Computed values

- amorphous indium gallium oxide with an atomic In:Ga ratio of 1:5, Ga atom (bonded to 4 O; to 5 O without the defect; 2.04 Å from the defect) at an O vacancy (charge +2; the missing O was bonded to 3 Ga; nearest metals Ga at 2.0 Å, Ga at 2.0 Å, Ga at 2.3 Å, Ga at 2.8 Å and Ga at 3.0 Å): HSE06 on r²SCAN geometries (remark: such values missed their lab check; a learned potential made the glass) nuclear quadrupole coupling constant C_Q of ⁷¹Ga 17.4 MHz
- amorphous gallium zinc oxide with an atomic Ga:Zn ratio of 1:1, Ga atom (with a share of the trapped electrons; neighbours O at 1.87, 1.93 and 2.02 Å; nearest metal Zn at 2.50 Å; 1.72 Å from the defect) at an O vacancy holding one H (charge -1; as H on metal; the missing O was bonded to 2 Ga and 1 Zn; nearest metals Zn at 1.7 Å, Ga at 1.7 Å, Ga at 2.1 Å, Zn at 3.4 Å and Ga at 3.5 Å): LAK on r²SCAN geometries (remark: such values missed their lab check; a learned potential made the glass; metals trap two of the electrons) nuclear quadrupole coupling constant C_Q of ⁷¹Ga -36.3 MHz, EFG asymmetry parameter η 0.54
- a-In–Ga–Zn–O with cation ratio In:Ga:Zn = 2:3:1, Ga atom (bonded to 5 O; 3.92 Å from the defect) at an O vacancy (charge 0; the missing O was bonded to 1 In and 2 Ga; nearest metals Ga at 1.5 Å, In at 1.9 Å, Ga at 2.4 Å, Ga at 3.3 Å and Ga at 3.7 Å): HSE06 on r²SCAN geometries (remark: such values missed their lab check; a learned potential made the glass) nuclear quadrupole coupling constant C_Q of ⁷¹Ga -37.3 MHz
- a-Ga₂O₃, Ga atom (bonded to 6 O at 1.95 to 2.09 Å), pristine, quenched model 8: HSE06 on r²SCAN geometries (remark: such values missed their lab check; a learned potential made the glass) nuclear quadrupole coupling constant C_Q of ⁷¹Ga -7.4 MHz
- amorphous indium gallium oxide with an atomic In:Ga ratio of 1:2, Ga atom (bonded to 5 O; 3.37 Å from the defect) at interstitial H (charge +1; as a hydroxyl; nearest metals Ga at 2.3 Å, In at 2.7 Å, Ga at 3.1 Å, In at 3.3 Å and Ga at 3.3 Å): HSE06 on r²SCAN geometries (remark: such values missed their lab check; a learned potential made the glass) nuclear quadrupole coupling constant C_Q of ⁷¹Ga 15.3 MHz
- amorphous gallium zinc oxide with an atomic Ga:Zn ratio of 2:1, Ga atom (bonded to 4 O; 3.70 Å from the defect) at interstitial H (charge -1; as H on metal; nearest metals Zn at 1.6 Å, Ga at 1.9 Å, Ga at 2.9 Å, Ga at 2.9 Å and Ga at 3.0 Å): HSE06 on r²SCAN geometries (remark: such values missed their lab check; a learned potential made the glass; usually not the lowest form at this charge) nuclear quadrupole coupling constant C_Q of ⁷¹Ga 14.6 MHz
- amorphous gallium zinc oxide with an atomic Ga:Zn ratio of 5:1, Ga atom (bonded to 4 O; 3.26 Å from the defect) at interstitial H (charge +1; as a hydroxyl; nearest metals Ga at 2.3 Å, Ga at 2.3 Å, Ga at 2.5 Å, Ga at 3.3 Å and Ga at 3.3 Å): r2SCAN meta-GGA (remark: such values missed their lab check; a learned potential made the glass) nuclear quadrupole coupling constant C_Q of ⁷¹Ga -16.2 MHz, EFG asymmetry parameter η 0.80
- amorphous In-Ga-Zn oxide (In:Ga:Zn = 1:3:6), Ga atom (bonded to 4 O; 2.43 Å from the defect) at interstitial H (charge -1; as a hydroxyl; nearest metals Zn at 2.4 Å, Ga at 2.4 Å, Ga at 2.6 Å, Ga at 2.8 Å and Zn at 3.1 Å): r2SCAN meta-GGA (remark: such values missed their lab check; a learned potential made the glass; metals trap two of the electrons, and in HSE06 such forms are almost never as stable as charge +1) nuclear quadrupole coupling constant C_Q of ⁷¹Ga -25.7 MHz, EFG asymmetry parameter η 0.64
- a-In–Ga–Zn–O with cation ratio In:Ga:Zn = 1:4:1, Ga atom (bonded to 4 O; 2.48 Å from the defect) at an O vacancy holding one H (charge +1; as H on metal; the missing O was bonded to 3 Ga; nearest metals Ga at 1.8 Å, Ga at 2.0 Å, Ga at 2.5 Å, Ga at 3.4 Å and In at 3.6 Å): LAK on r²SCAN geometries (remark: such values missed their lab check; a learned potential made the glass) nuclear quadrupole coupling constant C_Q of ⁷¹Ga 22.9 MHz
- a-In–Ga–Zn–O with cation ratio In:Ga:Zn = 3:2:1, Ga atom (bonded to 5 O; 2.44 Å from the defect) at interstitial H (charge -1; as a hydroxyl; nearest metals Ga at 2.4 Å, In at 2.8 Å, Zn at 2.9 Å, Zn at 3.0 Å and Ga at 3.6 Å): HSE06 on r²SCAN geometries (remark: such values missed their lab check; a learned potential made the glass; it may ionize in a larger cell; metals trap two of the electrons, and in HSE06 such forms are almost never as stable as charge +1; includes a lasting rearrangement of the glass) nuclear quadrupole coupling constant C_Q of ⁷¹Ga 18.8 MHz